{"formula": "(110) tetragonal germanium disulfide surface", "sg": "I-42d", "case": "9.8 Å thick film", "xc": "PBEsol+D3(BJ)", "calculated minimum direct band gap [eV]": 1.925}
{"formula": "(11-20) wurtzite indium nitride surface", "sg": "P63mc", "case": "5.4 Å thick film", "observed": "bulk InN (P63mc): band gap 0.7 eV (approximate)", "xc": "HSEsol", "calculated minimum direct band gap [eV]": 1.170}
{"formula": "C2GaNb", "sg": "P63mc", "xc": "HSE06@PBE", "calculated minimum direct band gap [eV]": 1.762}
{"formula": "GaAlInP3", "sg": "P3m1", "case": "(11-20) surface, 7.9 Å film", "xc": "HSE06", "calculated minimum direct band gap [eV]": 2.315}